First-principles data

r2SCAN meta-GGA gives LiCrUS4 (space group Imma) a magnitude of the spin contribution to the chromium magnetic moment in the presence of SOC of 2.84 μB, a magnitude of the spin contribution to the uranium magnetic moment in the presence of SOC of 1.81 μB and a net spin magnetisation including spin-orbit coupling of 4.91 μB per formula unit.
r2SCAN+U gives Fr$_2$TlMo$_3$F$_{12}$ (space group #166) a magnitude of the spin contribution to the molybdenum magnetic moment in the presence of SOC of 1.69 μB and a net spin magnetisation including spin-orbit coupling of 3.00 μB per formula unit.
r2SCAN+U predicts that TlTiF4 (space group C2/c) has a magnitude of the spin contribution to the titanium magnetic moment in the presence of SOC of 0.70 μB.
r2SCAN meta-GGA gives Rb$_2$Tl$_2$RhO$_6$ (space group #12) a magnitude of the spin contribution to the rhodium magnetic moment in the presence of SOC of 0.54 μB and a net spin magnetisation including spin-orbit coupling of 0.99 μB per formula unit.
r2SCAN+U predicts that CsNpSbO6 (space group Imma) has a magnitude of the spin contribution to the neptunium magnetic moment in the presence of SOC of 0.97 μB.
r2SCAN+U+rVV10 gives Cs$_2$MoI$_6$ (space group #225) a magnitude of the spin contribution to the molybdenum magnetic moment in the presence of SOC of 2.50 μB.
r2SCAN+rVV10 gives YbCmSe$_3$ (space group #63) a magnitude of the spin contribution to the ytterbium magnetic moment in the presence of SOC of 0.54 μB, a Cm-site μ$_{spin}$ magnitude (incl. SO coupling) of 6.59 μB and a net spin magnetisation including spin-orbit coupling of 6.11 μB per formula unit.
r2SCAN meta-GGA predicts that CsCmO$_2$ (space group #194) has a Cm-site μ$_{spin}$ magnitude (incl. SO coupling) of 6.25 μB.
r2SCAN+U predicts that Y$_2$FeSbO$_7$ (space group #74) has a magnitude of the spin contribution to the iron magnetic moment in the presence of SOC of 4.01 μB.
r2SCAN+rVV10 predicts that Cs$_3$Pa$_2$UAs$_6$ (space group #12) has a magnitude of the spin contribution to the uranium magnetic moment in the presence of SOC of 1.40 μB.
r2SCAN+rVV10 predicts that Rb$_3$NaU$_3$Te$_8$ (space group #166) has a magnitude of the spin contribution to the uranium magnetic moment in the presence of SOC of 2.04 μB.
r2SCAN+rVV10 predicts that Ca2MnTe3 (space group Cmcm) has a magnitude of the spin contribution to the manganese magnetic moment in the presence of SOC of 4.24 μB.